Simulation summary

formula	symmetry	functional	result
Rb2CoWTe2O12	C2/m, No. 12	r2SCAN+U	mass per unit volume 5.69 g cm⁻³; energy relative to competing phases 18 meV atom⁻¹
Rh6Pt26C	Pm-3m	r²SCAN	mass per unit volume 19.35 g cm⁻³; cohesive energy of the solid 5.69 eV/atom; N(EF) 1.259 per eV per atom